Simulation summary

According to r²SCAN, the (0001) trigonal Pt8Ag surface (space group P-31m) has a surface energy of 1.6 J/m2.
At the r²SCAN level, the (021) orthorhombic La3CBi surface (space group Cmmm) shows a surface energy of 0.7 J/m2.
According to r²SCAN, the (134) tetragonal Zr5Al13Ge2 surface (space group I-4) has a surface energy of 1.3 J/m2.
At the r2SCAN+rVV10 level, the (110) cubic MgCd3S4 surface (space group P-43m) shows a surface energy of 0.6 J/m2.
At the r2SCAN+rVV10 level, the (001) CuAu-ordered CuAlSe2 surface (remark: may be polar) shows a surface energy of 1.4 J/m2.
At the r²SCAN level, the (102) monoclinic Zn9C8H12Cl18 surface (space group C2) shows a surface energy of 0.2 J/m2.
At the r2SCAN+rVV10 level, the (100) monoclinic AsSBr surface (space group P2_1/c) shows a surface energy of 0.2 J/m2.
At the r2SCAN+rVV10 level, the (01-12) 3R-CuInO2 surface shows a surface energy of 1.0 J/m2.
At the r2SCAN+rVV10 level, the (10-13) surface of Cs2Au (space group P-3m1) (remark: perhaps lowered by a distortion) shows a surface energy of 0.2 J/m2.
According to r2SCAN+rVV10, the (110) surface of KAlTe2 (space group I-42d) has a surface energy of 0.4 J/m2.
According to r²SCAN, the (211) cubic Li3La3W2O12 surface (space group Ia-3d) has a surface energy of 1.2 J/m2.
According to r²SCAN, the (10-11) surface of Ca23HgSb8(BO3)8 (space group P3) has a surface energy of 0.9 J/m2.
At the r²SCAN level, the (110) full-Heusler Ru2HfSn surface shows a surface energy of 2.2 J/m2.
At the r²SCAN level, the (910) monoclinic Ga9Ge2BiAs6 surface (space group C2) shows a surface energy of 0.7 J/m2.
According to r²SCAN, the (101) orthorhombic La15RuO16Se4S8 surface (space group Pmm2) has a surface energy of 0.8 J/m2.
At the DFT-LDA level, the (100) cubic ThHf7C8 surface (space group Fm-3m) shows a surface energy of 1.7 J/m2.
At the r²SCAN level, the (211) CsCl-type VMn surface shows a surface energy of 2.5 J/m2.
According to r²SCAN, the (110) tetragonal CdNi2O4 surface (space group I4_1/amd) has a surface energy of 1.2 J/m2.
At the r²SCAN level, the (110) tetragonal Pd4AgHg3 surface (space group P4/mmm) shows a surface energy of 1.0 J/m2.
According to GGA-PBEsol, the (100) orthorhombic IrB surface (space group Cmcm) has a surface energy of 1.3 J/m2.
According to r²SCAN, the (11-1) monoclinic Sc15VRu8OsPt7 surface (space group Cm) has a surface energy of 2.0 J/m2.
According to GGA-PBEsol, the (0001) trigonal ZnSnP2 surface (space group P-3m1) has a surface energy of 0.2 J/m2.
At the r2SCAN+rVV10 level, the (230) surface of Li4Sr4Sb3As (space group Pmn21) shows a surface energy of 0.8 J/m2.
According to r²SCAN, the (510) orthorhombic Pt4AgSn5 surface (space group Cmcm) has a surface energy of 0.9 J/m2.
At the r²SCAN level, the (010) monoclinic BiIn2O3F3 surface (space group P2_1/c) shows a surface energy of 0.6 J/m2.
According to r²SCAN, the (001) tetragonal Ta3Co2Au2 surface (space group I4/mmm) has a surface energy of 1.1 J/m2.
At the r2SCAN+rVV10 level, the (100) tetragonal InN surface (space group P4_2/mnm) shows a surface energy of 1.2 J/m2.
According to r2SCAN+U+rVV10, the (01-15) face of rhombohedral TlFe(CO3)(SeO3) (space group R3) has a surface energy of 0.4 J/m2.
According to GGA-PBEsol, the (10-13) surface of TaNi2Be (space group P63/mmc) (no spin) has a surface energy of 2.8 J/m2.
According to r²SCAN, the (110) cubic Cu24Al7Sb surface (space group Pm-3m) has a surface energy of 1.6 J/m2.
According to r2SCAN+rVV10, the (2-1-11) trigonal W(N3)6 surface (space group P-3) (remark: perhaps lowered by a distortion) has a surface energy of 0.1 J/m2.
At the r²SCAN level, the (0001) trigonal SrBe2WN4 surface (space group P31c) shows a surface energy of 0.6 J/m2.